Crystal, System, Method, Remark, net Bader charge of the ruthenium atom in the ground state [e], Bader charge of Ru with the core hole (hole charge included) [e]
Ru(0001) with one hcp-bound O atom per four top-layer Ru atoms (2×2 periodicity), "surface Ru atom (bonded to H and 9 Ru, and to P of the adsorbate; 1.1 Å below the adsorbate-free surface's top heavy atom) beside reacted PH3 (split into PH2 (on Ru) and H (on Ru)), coverage 0.99 per nm²", r²SCAN on r²SCAN+rVV10 geometries, other products may be lower, 0.02, -0.30